MACE-MPA-0 (machine-learned potential) predicts that a Hf dopant on a Sc site (HfSc) in Ag₂ScSb (P4/mmm, tetragonal) (1 in 8) has a substitution energy of 0.9 eV.
HSE gives Pt₂RuNb (P4/mmm, tetragonal) a density of states within about 0.4 eV of the Fermi level of 0.455 states/eV per atom.
HISS+SOC gives a (010) slab of NiTa₂Ge (P2₁/m, monoclinic) (7.2 Å film) a calculated band gap of 0.0 eV.
HSE predicts that a Sn dopant on a Ga site (SnGa) in GaPdRhTi (I4̄m2, tetragonal) (1 in 8) has a substitution energy of 0.8 eV.
BEEF-vdW gives a Bi dopant on an Y site (BiY) in Pd₉Y₂Te (P4/mmm, tetragonal) (1 in 4) a density of states within about 0.4 eV of the Fermi level of 0.485 states/eV per atom.
HSE gives a Pb dopant on an Al site (PbAl) in AlPd₃ (I4/mcm, tetragonal) (1 in 8) a substitution energy of 1.7 eV.
GGA-PBEsol predicts that HgAsP (R3m, rhombohedral) has a bulk modulus of 28 GPa.
PBEsol+DMFT gives RhY₃O₇ (C222₁, orthorhombic) a largest lasting moment of a d shell in the paramagnet of 1.369 μB and a largest instantaneous moment of a d shell of 1.873 μB.
HSE gives a Bi dopant on a Ga site (BiGa) in wurtzite GaP (P6₃mc, hexagonal) (12.5% Bi) a lattice constant a of 3.886 Å, a lattice constant c of 6.556 Å, a mean distance from the doped site to its 4 nearest neighbours of 2.694 Å and a change in volume per atom of 5.146 %.
HSE gives B substituting for P in MgNiP (P63/mmc) (1 in 8) a density of states within about 0.4 eV of the Fermi level of 0.361 states/eV per atom.
PET-MAD-S 1.6 (machine-learned potential) predicts that Pt₃Te₂ (R32, rhombohedral) (remark: without LO-TO splitting) has a highest zone-center phonon of 181 cm⁻¹.
HSE predicts that a (100) slab of WTa₅ (Cmmm, orthorhombic) (13.8 Å film) (remark: doubtful: it includes the strain energy of another functional's geometry) has a surface energy of 2.8 J/m².
DFT-LDA gives the (100) surface of In4GaP4As (Imm2) (6.2 Å film) an ionization energy of 5.2 eV.
HSE gives CrV₂Ti (P4/mmm, tetragonal) a calculated band gap of 0.0 eV.
DD-r2SCANH predicts that a Se dopant on a Te site (SeTe) in RhTe₆Br₃ (R3̄c, rhombohedral) (8.33% Se) has a calculated widest gap near the Fermi level of 1.761 eV and a calculated gap between filled and empty levels of 1.761 eV.
HSE gives ordered Ga₀.₇₅Al₀.₂₅Sb (P4̄m2, tetragonal) a calculated widest gap near the Fermi level of 1.021 eV and a calculated gap between filled and empty levels of 1.021 eV.